Formula	Symmetry	Case	Theory	Remark	Isotropic ⁶⁷Zn hyperfine coupling a [MHz]	Axial ⁶⁷Zn hyperfine coupling b (A∥ = a + 2b) [MHz]
wurtzite ZnO	P63mc	Na on Zn's site next to Na on Zn's site, charge -1, spin 1/2, about Cs symmetry, nucleus: Zn with 4 O at 1.96 to 1.98 Å, 4.81 Å from the atom with the most spin, mean of 2 alike	HSE06	the isotropic part lacks core polarization	-0.88	0.14
bixbyite In2O3	Ia-3	Zn–Mg complex (Zn_In–Mg_In), charge -1, spin 1/2, on the In site with 6 O at a mean 2.18 Å and the In site with 6 O at a mean 2.19 Å, about C1 symmetry, nucleus: Zn with 5 O at 2.01 to 2.24 Å, part of the defect, 2.67 Å from the atom with the most spin	HSE06	this charge is never the stable one; the isotropic part lacks core polarization	-16.9	1.08
2H-AlN	-	vacancy–Zn complex (v_N–Zn_Al), charge -1, spin 1/2, about Cs symmetry, nucleus: Zn with 3 N at 2.03 to 2.09 Å, part of the defect, 2.86 Å from the atom with the most spin	r2SCAN on HSE06 geometries	the isotropic part lacks core polarization	73.7	4.80
alpha-Al2O3	R-3c	Zn on Al's site next to Zn on Al's site, charge -1, spin 1/2, about C1 symmetry, nucleus: Zn with 6 O at 1.93 to 2.16 Å, part of the defect, 1.96 Å from the atom with the most spin	r2SCAN on HSE06 geometries	HSE06, which gave the structure, may spread the hole too far; the isotropic part lacks core polarization	-26.6	9.14